DFT results

Task: estimate the HSE06 result for a rhodium substitutional on aluminum (Rh_{Al}) in YAG (yttrium aluminium garnet) (site 16a, first coordination shell 6 × O, average site–O distance 1.92 Å).
Answer: nearest-neighbour Rh–O distance, charge state +2 1.94 Å, displacement of Rh from the lattice site in charge state +2 0.00 Å, nearest-neighbour Rh–O distance, charge state +1 1.96 Å, displacement of Rh from the lattice site in charge state +1 0.00 Å, nearest-neighbour Rh–O distance, charge state 0 2.03 Å and displacement of Rh from the lattice site in charge state 0 0.00 Å